Computed values

Compound  Symmetry  Theory  Density of electronic states g(E) within roughly 0.2 eV on either side of the Fermi level [states/eV per atom]
Ta2GaSi  P63/mmc  WC  0.557